PBE+U run on Li4AuNiO5 in Cmcm, orthorhombic finished: net magnetic moment = 0.00 μB per atom
vdW-DF-cx run on AlB2As3 in P3m1, trigonal (remark: doubtful: the average over energy may be far from the value at the Fermi level itself, and can even change the other way) finished: density of states within about 0.4 eV of the Fermi level = 0.232 states/eV per atom
SevenNet-0 (machine-learned potential) run on Ti3Nb2N5 in R-3m, rhombohedral finished: elastic constant C44 = 164.5 GPa, Poisson's ratio (Hill average) = 0.340, longitudinal speed of sound in a polycrystal = 7.797 km/s, transverse speed of sound in a polycrystal = 3.839 km/s, elastic Debye temperature = 592.4 K
GW (G0W0 from LDA) run on tetragonal HfO2, -3.6% equibiaxial strain in (001) finished: calculated band gap = 6.41 eV [expt.: HfO2 (phase not stated): band gap = 6.0 eV (gate oxide)]